Al5Sb3Te3 (space group Cm), (010) surface, slab: large / the study of adsorption in HSE06 (starting from r²SCAN+rVV10's structures) / hybrid-DFT (HSE06) adsorption energy for *H 0.49 eV
Zr5TiN6 (space group Cmcm), (010) surface / the study of adsorption in HSE06 (starting from r²SCAN's structures) / hybrid-DFT (HSE06) adsorption energy for *H -1.14 eV / hybrid-DFT (HSE06) adsorption energy for *S -3.24 eV / E_ads(H) − E_ads(S) (HSE06) 2.10 eV
X1-La2SiO5, (10-1) surface / the study of adsorption in HSE06 (starting from r²SCAN's structures) / hybrid-DFT (HSE06) adsorption energy for *H 1.37 eV
Bi4As2Se3 (space group P-3m1), (0001) surface / the study of adsorption in HSE06 (starting from r²SCAN+rVV10's structures) / hybrid-DFT (HSE06) adsorption energy for *H 1.01 eV